First-principles data

DFT-r2SCAN gives AgV₄S₈ (C2/m) a first-neighbor distance r(V–S) of 2.30 Å and a first-neighbor distance r(Ag–S) of 2.57 Å.
r²SCAN+rVV10 gives InPoI (P2₁/c) a first-neighbor distance r(In–I) of 2.77 Å and a first-neighbor distance r(In–Po) of 2.89 Å.
DFT-r2SCAN predicts that La₄Ni₂Cu (Cc) has a first-neighbor distance r(Ni–Cu) of 2.61 Å and a first-neighbor distance r(La–Ni) of 2.63 Å.
DFT-r2SCAN gives Pd2SeS (P-4m2) a first-neighbor distance r(Pd–S) of 2.35 Å and a first-neighbor distance r(Pd–Se) of 2.43 Å.
DFT-r2SCAN predicts that NaReNiP₂ (I4̄m2) has a first-neighbor distance r(Ni–P) of 2.30 Å, a first-neighbor distance r(Re–P) of 2.30 Å and a first-neighbor distance r(Na–P) of 3.20 Å.
DFT-r2SCAN gives apatite-type Pb₅(AsO₄)₃Cl a first-neighbor distance r(As–O) of 1.69 Å, a first-neighbor distance r(Pb–O) of 2.37 Å and a first-neighbor distance r(Pb–Cl) of 3.16 Å.
DFT-r2SCAN predicts that Y4CoGa3 (Pmm2) has a first-neighbor distance r(Co–Ga) of 2.52 Å, a Ga–Ga nearest-neighbor distance of 2.60 Å, a first-neighbor distance r(Y–Co) of 2.97 Å and a first-neighbor distance r(Y–Ga) of 3.01 Å.
DFT-r2SCAN predicts that Ho3Au3Sb4 (I-43d) has a first-neighbor distance r(Au–Sb) of 2.77 Å and a first-neighbor distance r(Ho–Au) of 3.02 Å.
DFT-r2SCAN gives ScZrCo10 (Pmmm) a Co–Co nearest-neighbor distance of 2.38 Å, a first-neighbor distance r(Sc–Co) of 2.74 Å and a first-neighbor distance r(Zr–Co) of 2.76 Å.
r²SCAN+rVV10 gives RbCaNpCl₆ (P3̄1c) a first-neighbor distance r(Ca–Cl) of 2.73 Å, a first-neighbor distance r(Np–Cl) of 2.75 Å and a first-neighbor distance r(Rb–Cl) of 3.25 Å.
r²SCAN+rVV10 predicts that Ba₃Mg₂As₄ (C2/m) has an As–As nearest-neighbor distance of 2.49 Å, a first-neighbor distance r(Mg–As) of 2.65 Å and a first-neighbor distance r(Ba–As) of 3.28 Å.
DFT-r2SCAN predicts that FeRh₆Al (C2/m) has a first-neighbor distance r(Fe–Rh) of 2.66 Å, a first-neighbor distance r(Rh–Al) of 2.66 Å and a Rh–Rh nearest-neighbor distance of 2.66 Å.
r²SCAN+rVV10 predicts that BaCoPuSe₃ (Cmcm) has a first-neighbor distance r(Co–Se) of 2.48 Å, a first-neighbor distance r(Pu–Se) of 2.86 Å and a first-neighbor distance r(Ba–Se) of 3.27 Å.
DFT-r2SCAN predicts that BiMg₂IrO₈ (Cmmm) has a first-neighbor distance r(Ir–O) of 1.81 Å, a first-neighbor distance r(Bi–O) of 2.01 Å and a first-neighbor distance r(Mg–O) of 2.02 Å.
DFT-r2SCAN gives MnRh4Ga3 (Pmmm) a first-neighbor distance r(Rh–Ga) of 2.55 Å and a first-neighbor distance r(Mn–Rh) of 2.61 Å.
DFT-r2SCAN predicts that La₂Pd₃PtP₄ (P4̄m2) has a first-neighbor distance r(Pd–P) of 2.43 Å, a first-neighbor distance r(Pt–P) of 2.50 Å and a first-neighbor distance r(La–P) of 3.19 Å.
r²SCAN+U gives FeIn(AsO₄)₂ (I4̄m2) a first-neighbor distance r(As–O) of 1.68 Å, a first-neighbor distance r(Fe–O) of 2.11 Å and a first-neighbor distance r(In–O) of 2.15 Å.
DFT-r2SCAN predicts that NiRuAs₄ (P2/m) has a first-neighbor distance r(Ni–As) of 2.37 Å and a first-neighbor distance r(Ru–As) of 2.45 Å.
DFT-r2SCAN gives PtRuO₄ (Cmmm) a first-neighbor distance r(Ru–O) of 1.96 Å and a first-neighbor distance r(Pt–O) of 1.99 Å.
DFT-r2SCAN gives CoPt2 (Pnma) a first-neighbor distance r(Co–Pt) of 2.62 Å.
DFT-r2SCAN gives ZnTa₄S₈ (F4̄3m) a first-neighbor distance r(Zn–S) of 2.33 Å and a first-neighbor distance r(Ta–S) of 2.41 Å.
DFT-r2SCAN gives Ca₃Al₂Si₄ (C2/m) a first-neighbor distance r(Al–Si) of 2.45 Å, a Si–Si nearest-neighbor distance of 2.46 Å and a first-neighbor distance r(Ca–Si) of 2.93 Å.
r²SCAN+rVV10 gives Tl₃SeF (P2₁/m) a first-neighbor distance r(Tl–F) of 2.39 Å and a first-neighbor distance r(Tl–Se) of 3.00 Å.
DFT-r2SCAN predicts that LiMgAsO₄ (Cmcm) has a first-neighbor distance r(As–O) of 1.67 Å, a first-neighbor distance r(Li–O) of 1.92 Å and a first-neighbor distance r(Mg–O) of 2.04 Å.
DFT-r2SCAN predicts that Th3AmO8 (R-3m) has a first-neighbor distance r(Am–O) of 2.28 Å and a first-neighbor distance r(Th–O) of 2.37 Å.
DFT-r2SCAN gives Mn₅ON₄ (Immm) a first-neighbor distance r(Mn–N) of 2.07 Å and a first-neighbor distance r(Mn–O) of 2.13 Å.
DFT-r2SCAN gives LiAcCrH₆ (P6̄m2) a first-neighbor distance r(Cr–H) of 1.72 Å, a first-neighbor distance r(Li–H) of 1.85 Å and a first-neighbor distance r(Ac–H) of 2.65 Å.
DFT-r2SCAN predicts that Sr₂IrO₄ (I4/mmm) has a first-neighbor distance r(Ir–O) of 1.96 Å and a first-neighbor distance r(Sr–O) of 2.42 Å.
r²SCAN+rVV10 gives C₁₀H₁₄O₅ (P1̄) a first-neighbor distance r(C–H) of 1.08 Å, a first-neighbor distance r(C–O) of 1.22 Å and a C–C nearest-neighbor distance of 1.33 Å.
r²SCAN+rVV10 gives C₂₇H₂₄FeN₂ (P1) a first-neighbor distance r(H–C) of 1.08 Å, a first-neighbor distance r(N–C) of 1.34 Å, a C–C nearest-neighbor distance of 1.37 Å and a first-neighbor distance r(Fe–C) of 2.02 Å.
DFT-r2SCAN gives Zr₂ZnGa₃ (Fmmm) a first-neighbor distance r(Zn–Ga) of 2.42 Å and a first-neighbor distance r(Zr–Ga) of 2.95 Å.
DFT-r2SCAN gives La₃Ce₂PuN₆ (C2/m) a first-neighbor distance r(Pu–N) of 2.48 Å, a first-neighbor distance r(Ce–N) of 2.50 Å and a first-neighbor distance r(La–N) of 2.64 Å.